Simulation summary

At the r²SCAN level, Ga2 Gd3 (P4/mbm) (remark: the magnetic order is undecided) shows a net magnetization of 0.00 μ_B/atom.
According to r²SCAN, Ti₆C₃N₂H (C2/m) has a net magnetization of 0.00 μ_B/atom.
According to r2SCAN+rVV10, Pb31SbSe32 (R3m) has a net magnetization of 0.00 μ_B/atom.
At the HSE06 level, La1 Na1 O8 Te2 (I4̄) shows a net magnetization of 0.00 μ_B/atom.
According to r2SCAN+rVV10, As1 Te4 Y5 (I4/mmm) has a net magnetization of 0.00 μ_B/atom.
According to r²SCAN, Hf4ZrNbSi4 (P4/m) has a net magnetization of 0.00 μ_B/atom.
According to r²SCAN, Al2 B1 La1 Ru2 (P4/mmm) has a net magnetization of 0.00 μ_B/atom.
According to r2SCAN+rVV10, Y3HgSe2 (Immm) has a net magnetization of 0.00 μ_B/atom.
At the r²SCAN level, Cu1 O2 Pt1 (Pmna) shows a net magnetization of 0.00 μ_B/atom.
At the r²SCAN level, Se1 Zr2 (Pnnm) shows a net magnetization of 0.00 μ_B/atom.
At the r2SCAN+rVV10 level, Bi3 In4 S10 (P1̄) shows a net magnetization of 0.00 μ_B/atom.
At the r²SCAN level, Al1 Li1 O4 Si1 (I4̄) shows a net magnetization of 0.00 μ_B/atom.
According to r²SCAN, Al1 Ga1 Mg1 (I4₁/amd) has a net magnetization of 0.00 μ_B/atom.
At the PBEsol level, L12 TiCo3 (Pm-3m) (remark: the magnetic order is undecided) shows a net magnetization of 0.16 μ_B/atom.
According to r²SCAN, Y3Al4 (Immm) (remark: the magnetic order is undecided) has a net magnetization of 0.14 μ_B/atom.
According to r²SCAN, Cr2 Te4 V1 (C2/m) has a net magnetization of 1.29 μ_B/atom.